* Ca2AgAu [Amm2]: hybrid DFT (HSE06) electronic density of states near the Fermi level (within about 0.2 eV) 0.471 states/eV per atom, mean Fermi velocity ⟨vF⟩ 6.283 10⁵ m/s
* MoRu [Pm-3m], on the lattice of VRu: DFT (PBEsol) electronic density of states near the Fermi level (within about 0.2 eV) 1.804 states/eV per atom, mean Fermi velocity ⟨vF⟩ 3.806 10⁵ m/s
* L12 TiPt3 [Pm-3m], at 12 GPa: MS-PBEl electronic density of states near the Fermi level (within about 0.2 eV) 0.324 states/eV per atom, mean Fermi velocity ⟨vF⟩ 3.188 10⁵ m/s
* CaIn4Zn2 [I4/mmm]: DFT (PBEsol) electronic density of states near the Fermi level (within about 0.2 eV) 0.309 states/eV per atom
* AgCuHf [I4mm]: AM05 electronic density of states near the Fermi level (within about 0.2 eV) 0.557 states/eV per atom, mean Fermi velocity ⟨vF⟩ 2.713 10⁵ m/s
* Nb4N5 [I4/m], +0.8% biaxial strain in the (001) plane: TASK electronic density of states near the Fermi level (within about 0.2 eV) 0.204 states/eV per atom
* PdPtW [Cmcm], (100)-plane biaxial strain: +3.6%, cell clamped out of plane: DFT (PBEsol) electronic density of states near the Fermi level (within about 0.2 eV) 0.660 states/eV per atom, elastic strain energy 75.91 meV per atom, half-trace of the in-plane stress tensor (compression negative) 20.70 GPa
* AlC2Mo4Ti [P-6m2]: DFT (PBEsol) electronic density of states near the Fermi level (within about 0.2 eV) 0.632 states/eV per atom
* HgScAu2Si2 [P-6m2], +4.5% biaxial strain in the (0001) plane, other dimensions held: M06-SX electronic density of states near the Fermi level (within about 0.2 eV) 0.246 states/eV per atom
* HfMoS3Te [P3m1]: r2SCAN+SOC electronic density of states near the Fermi level (within about 0.2 eV) 0.505 states/eV per atom
* CsCl-type RuSi: hybrid DFT (HSE06) electronic density of states near the Fermi level (within about 0.2 eV) 0.090 states/eV per atom
* Si3C [P-4m2], +1.6% biaxial strain in the (001) plane: DFT-LDA electronic density of states near the Fermi level (within about 0.2 eV) 0.097 states/eV per atom
* Sr2Zn3Ge [Pmm2]: hybrid DFT (HSE06) electronic density of states near the Fermi level (within about 0.2 eV) 0.374 states/eV per atom
* ZrGa2 [P6/mmm], +4.5% shear strain between [0001] and [11-20]: DFT-LDA electronic density of states near the Fermi level (within about 0.2 eV) 0.184 states/eV per atom, elastic strain energy 10.22 meV per atom, shear stress 4.319 GPa
* B5N4Sb [Imm2], with the lattice vectors of B5N4As: r2SCAN+rVV10 electronic density of states near the Fermi level (within about 0.2 eV) 0.099 states/eV per atom
* AlMo2Sb3 [P-4m2]: TASK electronic density of states near the Fermi level (within about 0.2 eV) 0.334 states/eV per atom, spin polarization near the Fermi level 49.47 %, maximum site-projected spin moment 0.889 μB